DFT results

Within DFT (r2SCAN), O impurity in the Σ5 (001) twist GB of bcc Mo (X_Mo substitutional at the GB, distance to GB plane 0.3 Å, one X atom per 0.99 nm²) (remark: this method missed its lab check; the solute relaxes over 1 Å off that site) is found to have a segregation energy from an interstitial site in bulk Mo (negative if bound) of -1.64 eV.